{"compound": "NH4Be2(BO3)F2", "space_group": "R3", "method": "r2SCAN+rVV10", "V/N [Å³/atom]": 8.2}
{"compound": "Mo₂AgTmO₈(010) surface", "space_group": "P2/c, No. 13", "method": "r²SCAN", "E_surf [J m⁻²]": 0.38}
{"compound": "Bi₅CdLi₆", "space_group": "P2/m, No. 10", "method": "r2SCAN+rVV10", "bulk elastic modulus [GPa]": 37}
{"compound": "FeAg24Sn7", "space_group": "Imm2", "method": "LDA", "V/N [Å³/atom]": 17.2}